DFT results

| formula | space group | system | method | computed maximum gap around the Fermi energy [eV] | computed energy of the lowest unoccupied state relative to the highest occupied state [eV] | experiment |
|---|---|---|---|---|---|---|
| SnS2 | I41/amd | Si substituting for Sn, 1 in 8 | HSE06 | 1.861 | 1.861 | undoped SnS2 (hexagonal, P-3m1): band gap = 2.3 eV |